Simulation summary

amorphous SiO2 with 4.1 OH/nm², reaction OH* + pyrrole → NC4H4* + H2O, surface cell area 1.45 nm², p = 10 Pa by transition-state theory on r²SCAN+rVV10 (remark: this method missed its lab check on sticking probabilities; an approximate top, which may be no true saddle; one patch of a glass that a learned potential made; the adsorbed and transition states count from slightly different forms of the surface; the slab has a lower form) -> E_a(from adsorbed state, 250 °C) in the Arrhenius rate law 1.59 eV, log10 of the attempt frequency for reaction from the adsorbed state in s⁻¹ at 250 °C 11.6, base-10 logarithm of the unimolecular rate constant from the adsorbed state in s⁻¹ at 250 °C -3.7
bare copper(111), reaction Ru(dmbd)(CO)3 → Ru(CO)3* + dmbd* (Ru(dmbd)(CO)3 = tricarbonyl(2,3-dimethylbutadiene)ruthenium) at a full inhibitor layer of butylphosphonic acid (bound by BuPO3H2 → PC4H10O3* + ½ H2; 5.4 per nm²), surface cell area 1.48 nm², p = 10 Pa by transition-state theory on optB88-vdW//r²SCAN+rVV10 (remark: not checked against measurements; a surface atom is drawn up, over an unknown barrier; from a constrained structure, not a true saddle; its electronic state is in doubt; the top may be a constrained point on the way into the layer; with estimated vibrations) -> E_a(from adsorbed state, 250 °C) in the Arrhenius rate law 3.53 eV, base-10 logarithm of the unimolecular rate constant from the adsorbed state in s⁻¹ at 250 °C -22.9, log10 of the reactive sticking probability at 250 °C -36.7
amorphous Al2O3 with 7.2 OH/nm², reaction O-H* + MoCl5 → O-MoCl4* + HCl at a full inhibitor layer of 1,2,4-triazole (bound by triazole + OH* → C2H2N3* + H2O; 2.7 per nm²), less one molecule per cell,, surface cell area 1.11 nm², p = 10 Pa by transition-state theory on optB88-vdW//r²SCAN+rVV10 (remark: not checked against measurements; one patch of a glass that a learned potential made; the slab has a lower form; with estimated vibrations) -> E_a(from adsorbed state, 400 °C) in the Arrhenius rate law 0.53 eV, base-10 logarithm of the unimolecular rate constant from the adsorbed state in s⁻¹ at 400 °C 9.2, log10(k_−1/s⁻¹) for the reverse step at 400 °C 7.9, log10 of the reactive sticking probability at 400 °C 0.0
bare cobalt(0001), reaction Ru(tmm)(CO)3 → C7H5O3Ru* + H* (by C-H scission; Ru(tmm)(CO)3 = tricarbonyl(trimethylenemethane)ruthenium) at a full inhibitor layer of ethanol (bound by EtOH → C2H5O* + ½ H2; 5.4 per nm²), surface cell area 1.47 nm², p = 10 Pa by transition-state theory on optB88-vdW//r²SCAN+rVV10 (remark: not checked against measurements; an unconfirmed saddle; the inhibitors move aside, over an unknown barrier; with estimated vibrations) -> E_a(from adsorbed state, 250 °C) in the Arrhenius rate law 1.49 eV, base-10 logarithm of the unimolecular rate constant from the adsorbed state in s⁻¹ at 250 °C -2.1, log10(k_−1/s⁻¹) for the reverse step at 250 °C 11.0, log10 of the reactive sticking probability at 250 °C -16.1
bare ruthenium(0001), reaction Ru(PhEt)(Et-chd) → Ru(PhEt)* + Et-chd* (Ru(PhEt)(Et-chd) = (1-ethyl-1,4-cyclohexadiene)(ethylbenzene)ruthenium) at a full inhibitor layer of 3-hexyne (bound by hexyne → C6H9* + ½ H2; 3.2 per nm²), less one molecule per cell,, surface cell area 1.57 nm², p = 10 Pa by transition-state theory on rev-vdW-DF2//r²SCAN+rVV10 (remark: not checked against measurements; from a constrained structure, not a true saddle; with estimated vibrations) -> E_a(from adsorbed state, 250 °C) in the Arrhenius rate law 4.69 eV, base-10 logarithm of the unimolecular rate constant from the adsorbed state in s⁻¹ at 250 °C -30.2, log10 of the reactive sticking probability at 250 °C -44.8
bare tungsten(110), reaction HfCp(NMe2)3 → C11H22HfN3* + H* (by C-H scission; HfCp(NMe2)3 = (cyclopentadienyl)tris(dimethylamido)hafnium) at a full inhibitor layer of trimethoxy(propyl)silane (bound by Si(nPr)(OMe)3 → SiC5H13O2* + CH2O* + ½ H2; 2.0 per nm²), surface cell area 1.48 nm², p = 10 Pa by transition-state theory on r²SCAN+rVV10 (remark: not checked against measurements; the inhibitors move aside, over an unknown barrier; with estimated vibrations) -> E_a(from adsorbed state, 250 °C) in the Arrhenius rate law 1.48 eV, log10 of the attempt frequency for reaction from the adsorbed state in s⁻¹ at 250 °C 8.2, base-10 logarithm of the unimolecular rate constant from the adsorbed state in s⁻¹ at 250 °C -6.0, log10 of the reactive sticking probability at 250 °C -17.4
a-Si3N4 with 4.3 NH2/nm² and 4.3 NH/nm², reaction N-H* + Hf(MeCp)2Me(OMe) → N-Hf(MeCp)2(OMe)* + CH4 (Hf(MeCp)2Me(OMe) = methoxo(methyl)bis(methylcyclopentadienyl)hafnium) at a full inhibitor layer of acetylacetone (enol) (bound by Hacac + NH2* → C5H7O2* + NH3; 3.4 per nm²), less one molecule per cell,, surface cell area 1.16 nm², p = 10 Pa by transition-state theory on HSE06-D3(BJ)//r²SCAN+rVV10 (remark: not checked against measurements; an unconfirmed saddle; its edge-sharing tetrahedra may be unusually reactive; one patch of a glass that a learned potential made; the slab has a lower form; with estimated vibrations) -> E_a(from adsorbed state, 250 °C) in the Arrhenius rate law 2.34 eV, base-10 logarithm of the unimolecular rate constant from the adsorbed state in s⁻¹ at 250 °C -12.3, log10(k_−1/s⁻¹) for the reverse step at 250 °C 2.7, log10 of the reactive sticking probability at 250 °C -23.1
clean TiN(100), reaction [C4H10O3Si]H* + Ru(EtCp)2 → [C4H10O3Si]Ru(EtCp)* + EtCpH (Ru(EtCp)2 = bis(ethylcyclopentadienyl)ruthenium) at a full inhibitor layer of butyltrihydroxysilane (bound by Si(nBu)(OH)3 → SiC4H11O3* + ½ H2; 5.6 per nm²), surface cell area 1.78 nm², p = 10 Pa by transition-state theory on rev-vdW-DF2//r²SCAN+rVV10 (remark: not checked against measurements; from a constrained structure, not a true saddle; its electronic state is in doubt; with estimated vibrations) -> E_a(from adsorbed state, 250 °C) in the Arrhenius rate law 8.76 eV, base-10 logarithm of the unimolecular rate constant from the adsorbed state in s⁻¹ at 250 °C -70.9
amorphous HfO2 with 6.7 OH/nm², reaction OH* + Si(nBu)(OH)3 → C4H11O3Si* + H2O (Si(nBu)(OH)3 = butyltrihydroxysilane), surface cell area 1.19 nm², p = 10 Pa by transition-state theory on optB88-vdW//r²SCAN+rVV10 (remark: r2SCAN+rVV10 missed its lab check on sticking probabilities; a lower path may exist; one patch of a glass that a learned potential made; with estimated vibrations) -> E_a(from adsorbed state, 250 °C) in the Arrhenius rate law 0.39 eV, base-10 logarithm of the unimolecular rate constant from the adsorbed state in s⁻¹ at 250 °C 9.0, log10(k_−1/s⁻¹) for the reverse step at 250 °C 7.6, log10 of the reactive sticking probability at 250 °C 0.0
bare Mo(110), reaction ZnEt2 → C4H9Zn* + H* (by C-H scission; ZnEt2 = diethylzinc) at a full inhibitor layer of (dimethylamino)trimethylsilane (bound by SiMe3(NMe2) → SiC5H14N* + ½ H2; 2.0 per nm²), 1.54 nm² cell, gas at 10 Pa by transition-state theory on optB88-vdW//r²SCAN+rVV10 (remark: not checked against measurements; an unconfirmed saddle; the inhibitors move aside, over an unknown barrier; with estimated vibrations) -> E_a(from adsorbed state, 250 °C) in the Arrhenius rate law 0.47 eV, base-10 logarithm of the unimolecular rate constant from the adsorbed state in s⁻¹ at 250 °C 8.7, log10 of the reactive sticking probability at 250 °C -0.2